RuPt (P-6m2) by DFT (r2SCAN) -> density 17.05 g/cm3, average nearest-neighbor distance 2.709 Å, cell parameter a 2.757 Å, unit-cell parameter c 4.384 Å, mean distance d_avg of the 12 nearest atoms from the Pt site 2.733 Å
Au4SnGe3As4 (P1) by rev-vdW-DF2 (remark: doubtful: it includes the strain energy of another functional's geometry) -> E_mix (ref. AuSnAs and AuGeAs, both C2) 8.459 meV atom⁻¹
anatase HfO2 (I41/amd) by DFT (r2SCAN) -> softest optical mode frequency at q = 0 (negative if unstable) 116.8 cm^-1
AsCdPSn (I2₁2₁2₁), (100) in-plane biaxial strain of +2%, no out-of-plane cell relaxation by HISS -> computed direct gap Eg,dir 0.929 eV, energy difference ΔE with respect to the unstrained lattice 9.256 meV atom⁻¹, mean in-plane stress σ∥ (positive = tensile) 2.694 GPa
N₂Ta₃V (P3m1) by DFT (r2SCAN) -> ρ(300 K) 25.1 uOhm cm
AsErOZn (R3̄m) by DFT-PBEsol -> spin polarization around the Fermi energy -92.91 %, maximum local spin moment 2.678 μB
Au₂BiIn (Pmmn) by hybrid DFT (HSE06) -> average DOS within approximately ±0.2 eV of the Fermi level 0.302 states/eV per atom
AcAgHP (P4/nmm) by hybrid DFT (HSE06) -> computed direct gap Eg,dir 0.606 eV